OFR2 run on C15 Cu2Mg finished: longitudinal sound speed = 5.18 km/s, transverse sound velocity = 2.65 km/s, Debye characteristic temperature = 368 K; vs experiment: Debye temperature 332 K (C15)